Computed values

Formula	Space group	Method	Result
ErCrO4	I41/a	r2SCAN+U	mean Cr spin moment together with the spin it induces in its surroundings 1 μ_B
NiV3O8	C2	r2SCAN+U	mean Ni spin moment together with the spin it induces in its surroundings 2 μ_B